We ran PET-MAD-S 1.6 (machine-learned potential) on CdZnSSe (Pmm2) and found that its incompressibility is 60 GPa.